Simulation summary

amorphous InGaZnO4 (cooled at 3 K/ps), Zn atom (bonded to 5 O; 3.79 Å from the defect) at an O vacancy (charge +2; the missing O was bonded to 2 In, 1 Ga and 1 Zn; nearest metals Zn at 2.3 Å, Ga at 2.3 Å, In at 2.4 Å, In at 2.4 Å and Zn at 3.7 Å) | DFT-r2SCAN (remark: such values missed their lab check; a learned potential made the glass) | quadrupole coupling C_Q of ⁶⁷Zn: -34.3 MHz | field-gradient asymmetry η: 0.74
amorphous Ga-Zn mixed oxide with a molar Ga-to-Zn ratio of 1:2, Zn atom (bonded to 3 O; to 4 O without the defect; 1.93 Å from the defect) at an O vacancy holding one H (charge -1; as H on metal; the missing O was bonded to 1 Ga and 3 Zn; nearest metals Zn at 1.7 Å, Ga at 1.9 Å, Zn at 1.9 Å, Zn at 2.0 Å and Zn at 3.5 Å) | HSE06 on r2SCAN geometries (remark: such values missed their lab check; a learned potential made the glass; it may ionize in a larger cell; metals trap two of the electrons, and in HSE06 such forms are almost never as stable as charge +1; the sign means little, as η is near 1) | quadrupole coupling C_Q of ⁶⁷Zn: -16.3 MHz
amorphous In-Zn oxide (In:Zn = 2:1), Zn atom (bonded to 4 O at 1.93 to 2.04 Å), defect-free, quenched sample 8 | HSE06 on r2SCAN geometries (remark: such values missed their lab check; a learned potential made the glass) | quadrupole coupling C_Q of ⁶⁷Zn: 33.1 MHz
amorphous In-Zn mixed oxide with a molar In-to-Zn ratio of 1:3, Zn atom (bonded to 4 O; 3.99 Å from the defect) at an O vacancy with one H 3.5 Å away (charge -1; as H on metal; the missing O was bonded to 1 In and 3 Zn; the metals nearest to the vacant site are Zn at 1.5 Å, Zn at 2.0 Å, Zn at 2.1 Å, In at 2.1 Å and In at 3.5 Å) | DFT-r2SCAN (remark: such values missed their lab check; a learned potential made the glass; it may ionize in a larger cell; metals trap two of the electrons, and in HSE06 such forms are almost never as stable as charge +1; the sign means little, as η is near 1) | quadrupole coupling C_Q of ⁶⁷Zn: 12.1 MHz | field-gradient asymmetry η: 0.98
amorphous Ga-Zn mixed oxide with a molar Ga-to-Zn ratio of 2:1, Zn atom (bonded to 4 O; to 5 O without the defect; 3.93 Å from the defect) at an O vacancy holding one H (charge -1; as H on metal; the missing O was bonded to 3 Ga; nearest metals Ga at 1.2 Å, Ga at 1.8 Å, Ga at 2.8 Å, Ga at 2.9 Å and Zn at 3.5 Å) | DFT-r2SCAN (remark: such values missed their lab check; a learned potential made the glass; metals trap two of the electrons) | quadrupole coupling C_Q of ⁶⁷Zn: 28.1 MHz | field-gradient asymmetry η: 0.57
amorphous Ga-Zn mixed oxide with a molar Ga-to-Zn ratio of 1:1, Zn atom (neighbours O at 1.97, 1.98 and 2.06 Å; H at 1.62 Å; nearest metal Ga at 3.02 Å; 1.62 Å from the defect) at interstitial H (charge -1; as H on metal; nearest metals Zn at 1.6 Å, Zn at 1.7 Å, Ga at 3.2 Å, Ga at 3.2 Å and Ga at 3.5 Å) | DFT-r2SCAN (remark: such values missed their lab check; a learned potential made the glass; usually not the lowest form at this charge; includes a lasting rearrangement of the glass) | quadrupole coupling C_Q of ⁶⁷Zn: -22.5 MHz | field-gradient asymmetry η: 0.66
amorphous In-Zn mixed oxide with a molar In-to-Zn ratio of 1:2, Zn atom (bonded to 4 O; 1.92 Å from the defect) at an O vacancy (charge +2; the missing O was bonded to 1 In and 3 Zn; nearest metals Zn at 1.9 Å, Zn at 2.3 Å, In at 2.3 Å, Zn at 2.6 Å and Zn at 2.9 Å) | HSE06 on r2SCAN geometries (remark: such values missed their lab check; a learned potential made the glass) | quadrupole coupling C_Q of ⁶⁷Zn: 27.2 MHz
amorphous InGaZnO_x (In/Ga/Zn molar ratio 1/4/1), Zn atom (bonded to 4 O at 1.94 to 2.10 Å), defect-free quenched configuration #8 | DFT-r2SCAN (remark: such values missed their lab check; a learned potential made the glass) | quadrupole coupling C_Q of ⁶⁷Zn: 21.8 MHz | field-gradient asymmetry η: 0.65
amorphous InGaZnO_x (In/Ga/Zn molar ratio 1/3/6), Zn atom (bonded to 3 O; to 4 O without the defect; 2.88 Å from the defect) at an O vacancy holding one H (charge -1; as H on metal; the missing O was bonded to 1 Ga and 3 Zn; nearest metals Zn at 1.5 Å, Ga at 1.7 Å, Zn at 2.0 Å, Zn at 2.3 Å and Ga at 3.4 Å) | HSE06 on r2SCAN geometries (remark: such values missed their lab check; a learned potential made the glass; metals trap two of the electrons, and in HSE06 such forms are almost never as stable as charge +1) | quadrupole coupling C_Q of ⁶⁷Zn: 48.1 MHz
amorphous In-Zn mixed oxide with a molar In-to-Zn ratio of 1:1, Zn atom (bonded to 4 O at 1.91 to 2.21 Å), defect-free quenched configuration #5 | DFT-r2SCAN (remark: such values missed their lab check; a learned potential made the glass) | quadrupole coupling C_Q of ⁶⁷Zn: 36.3 MHz | field-gradient asymmetry η: 0.71
amorphous In-Zn mixed oxide with a molar In-to-Zn ratio of 1:5, Zn atom (bonded to 5 O at 2.05 to 2.19 Å), defect-free quenched configuration #4 | DFT-r2SCAN (remark: such values missed their lab check; a learned potential made the glass) | quadrupole coupling C_Q of ⁶⁷Zn: 8.9 MHz | field-gradient asymmetry η: 0.80
amorphous InGaZnO_x (In/Ga/Zn molar ratio 1/2/1), Zn atom (neighbours O at 1.92, 1.93 and 1.95 Å; H at 1.71 Å; nearest metal Ga at 3.12 Å; 1.71 Å from the defect) at an O vacancy holding one H (charge +1; as H on metal; the missing O was bonded to 2 In, 1 Ga and 1 Zn; nearest metals Zn at 2.0 Å, In at 2.2 Å, In at 2.3 Å, Ga at 2.5 Å and In at 3.3 Å) | HSE06 on r2SCAN geometries (remark: such values missed their lab check; a learned potential made the glass) | quadrupole coupling C_Q of ⁶⁷Zn: 13.3 MHz | field-gradient asymmetry η: 0.63
amorphous InGaZnO_x (In/Ga/Zn molar ratio 4/1/1), Zn atom (bonded to 4 O; 3.59 Å from the defect) at interstitial H (charge -1; as a hydroxyl; nearest metals In at 2.4 Å, Ga at 2.5 Å, In at 2.5 Å, In at 2.6 Å and Zn at 2.7 Å) | HSE06 on r2SCAN geometries (remark: such values missed their lab check; a learned potential made the glass; it may ionize in a larger cell; metals trap two of the electrons, and in HSE06 such forms are almost never as stable as charge +1; includes a lasting rearrangement of the glass) | quadrupole coupling C_Q of ⁶⁷Zn: 8.3 MHz
amorphous Ga-Zn oxide (Ga:Zn = 5:1), Zn atom (bonded to 5 O and 1 H; to 6 O without the defect; 2.05 Å from the defect) at interstitial H (charge -1; as H on metal; nearest metals Ga at 1.6 Å, Zn at 2.0 Å, Ga at 3.1 Å, Zn at 3.1 Å and Zn at 3.2 Å) | DFT-r2SCAN (remark: such values missed their lab check; a learned potential made the glass; usually not the lowest form at this charge; includes a lasting rearrangement of the glass) | quadrupole coupling C_Q of ⁶⁷Zn: -14.3 MHz | field-gradient asymmetry η: 0.85
amorphous Ga-Zn oxide (Ga:Zn = 1:5), Zn atom (bonded to 4 O and 1 H; to 4 O without the defect; 2.22 Å from the defect) at interstitial H (charge -1; as H on metal; nearest metals Zn at 1.7 Å, Zn at 1.7 Å, Zn at 2.2 Å, Zn at 2.8 Å and Zn at 3.4 Å) | HSE06 on r2SCAN geometries (remark: such values missed their lab check; a learned potential made the glass; usually not the lowest form at this charge; the sign means little, as η is near 1) | quadrupole coupling C_Q of ⁶⁷Zn: -25.5 MHz
amorphous InGaZnO_x (In/Ga/Zn molar ratio 1/1/4), Zn atom (bonded to 3 O and 1 H; to 4 O without the defect; 2.00 Å from the defect) at an O vacancy holding two H (charge +2; as one H on metal and a hydroxyl; the missing O was bonded to 2 In and 2 Zn; nearest metals In at 1.9 Å, Zn at 2.1 Å, Zn at 2.2 Å, Ga at 3.1 Å and In at 3.2 Å) | DFT-r2SCAN (remark: such values missed their lab check; a learned potential made the glass) | quadrupole coupling C_Q of ⁶⁷Zn: 37.7 MHz | field-gradient asymmetry η: 0.16
amorphous InGaZnO_x (In/Ga/Zn molar ratio 5/1/6), Zn atom (bonded to 3 O and 1 H; to 4 O without the defect; 1.74 Å from the defect) at an O vacancy holding one H (charge +1; as H on metal; the missing O was bonded to 1 In and 2 Zn; nearest metals Zn at 1.9 Å, Zn at 2.0 Å, In at 2.3 Å, Zn at 2.8 Å and Zn at 3.1 Å) | DFT-r2SCAN (remark: such values missed their lab check; a learned potential made the glass; includes a lasting rearrangement of the glass) | quadrupole coupling C_Q of ⁶⁷Zn: -26.8 MHz | field-gradient asymmetry η: 0.15
amorphous InGaZnO_x (In/Ga/Zn molar ratio 5/1/3), Zn atom (bonded to 5 O at 2.01 to 2.23 Å), defect-free quenched configuration #5 | DFT-r2SCAN (remark: such values missed their lab check; a learned potential made the glass) | quadrupole coupling C_Q of ⁶⁷Zn: 8.9 MHz | field-gradient asymmetry η: 0.71
amorphous InGaZnO_x (In/Ga/Zn molar ratio 2/3/1), Zn atom (bonded to 5 O; 3.60 Å from the defect) at an O vacancy holding one H (charge +1; as H on metal; the missing O was bonded to 1 In and 2 Ga; nearest metals Ga at 1.6 Å, In at 2.5 Å, Ga at 2.8 Å, Ga at 2.8 Å and In at 3.2 Å) | LAK on r2SCAN geometries (remark: such values missed their lab check; a learned potential made the glass; includes a lasting rearrangement of the glass) | quadrupole coupling C_Q of ⁶⁷Zn: -22.6 MHz
amorphous In-Ga-Zn oxide (In:Ga:Zn = 2:1:3), Zn atom (bonded to 3 O; to 4 O without the defect; 2.65 Å from the defect) at an O vacancy holding one H (charge +1; as H on metal; the missing O was bonded to 2 In and 2 Zn; nearest metals Zn at 1.8 Å, In at 2.0 Å, In at 2.5 Å, Zn at 2.7 Å and In at 3.5 Å) | LAK on r2SCAN geometries (remark: such values missed their lab check; a learned potential made the glass) | quadrupole coupling C_Q of ⁶⁷Zn: 51.5 MHz